[DFT-PBEsol] hexagonal cadmium sulfide (P63mc): hole conductivity effective mass (directional harmonic mean) = 0.320 m_0 [measured: CdS (wurtzite, zincblende): hole mass 0.8 m_e (300 K)]
[DFT (LDA)] triclinic NaSbTe2 (P1), P1 order with 58% unlike pairs: hole conductivity effective mass (directional harmonic mean) = 0.821 m_0
[DFT-PBEsol] rhombohedral MgSiCl6 (R-3): hole conductivity effective mass (directional harmonic mean) = 0.953 m_0
[DFT-PBEsol] Pb2Zn3STe4 (R3m) (remark: doubtful: the gap is so narrow that the bands may be inverted): hole conductivity effective mass (directional harmonic mean) = 0.312 m_0
[DFT-r2SCAN] rhombohedral K3AuS2 (R32): hole conductivity effective mass (directional harmonic mean) = 2.371 m_0
[HSE06+D3] triclinic C6H8O4 (P1) (remark: doubtful): hole conductivity effective mass (directional harmonic mean) = 4.837 m_0
[DFT (LDA)] triclinic C3H5NTe2 (P-1) (remark: doubtful): hole conductivity effective mass (directional harmonic mean) = 1.217 m_0
[DFT-r2SCAN] tetragonal PbTaNO2 (P4/mmm), on the lattice of BaTaNO2: hole conductivity effective mass (directional harmonic mean) = 0.381 m_0, shear modulus (VRH average) = 107.5 GPa, Hill-averaged Young's modulus = 270.1 GPa, C11 = 322.6 GPa, C12 = 96.15 GPa